formula; symmetry; case; theory; remark; result
BiClS2Sr; C2/m; -; WC; -; ΔH_f -1.45 eV per atom
Ba2BrN2; C2/c; -; r2SCAN; without LO-TO splitting; highest-frequency Γ mode without LO–TO splitting 1288 1/cm
Y6P3TeSe2; C2/m; -; HSE06; -; softest optical mode frequency at q = 0 (negative if unstable) 94.56 1/cm
BaGaPdSr; R3m; at 2 GPa; MS1; -; calculated E_g 0.00 eV
ordered Sn0.5Ge0.4Si0.1; R3m; -; MACE-MPA-0 (machine-learned potential); -; ΔH_f 0.10 eV per atom
AuIn2Ni3; P6/mmm; -; r2SCAN; -; out-of-plane (c-axis) ρλ product 7.357 10⁻¹⁶ Ω m²
AlSiW6; Pm-3; -; LDA; -; volume per atom 14.7 Å³ per atom
CaSn4; I4/mmm; -; r2SCAN; -; "electronic density of states near the Fermi level (within about 0.2 eV) 0.511 states/eV per atom; ħω_p (directional average) 4.861 eV; ab-plane unscreened plasma frequency 3.939 eV; intraband plasma frequency ω_p (E ∥ c) 6.314 eV; bulk resistivity × MFP, directional mean 16.73 10⁻¹⁶ Ω m²; ρλ perpendicular to the c-axis 22.56 10⁻¹⁶ Ω m²"
Be3CdSeTe3; R3m; -; SevenNet-l3i5 (machine-learned potential); -; ΔH_f -0.40 eV per atom
magnesium indium sulfide; P-42m; -; HSE06; -; calculated E_g 2.78 eV
KLuO2; P6_3/mmc; -; MACE-MPA-0 (machine-learned potential); -; ΔH_f -2.97 eV per atom
Pd4Se; P-42_1c; +1.2% uniaxial strain along [001]; r2SCAN; -; avg. transverse strain ε_T -0.482 %